{"compound": "Mg2Pt2Ga", "space_group": "Immm", "system": "(013) surface", "method": "DFT (r2SCAN)", "E_vac − EF [eV]": 3.8}
{"compound": "Pd4NdAs2", "space_group": "P4_2/mnm, tetragonal", "method": "DFT (r2SCAN)", "atomic volume [A^3/atom]": 18}
{"compound": "MoGa2", "space_group": "Fddd", "system": "(001) surface", "method": "the study of adsorption in HSE06 (starting from r2SCAN's structures)", "energy of hydrogen adsorption with the Heyd–Scuseria–Ernzerhof (HSE06) functional [eV]": -0.32, "energy of sulfur adsorption with the Heyd–Scuseria–Ernzerhof (HSE06) functional [eV]": -1.37, "E_ads(H) − E_ads(S) (HSE06) [eV]": 1.06}
{"compound": "MgMnO(PO4)", "space_group": "Cc", "method": "r2SCAN+U", "largest atomic magnetic moment [μB]": 3.30, "saturation magnetization [T]": 0.00, "ferromagnetic stabilization energy relative to the lowest competing magnetic order [meV per magnetic atom]": -1}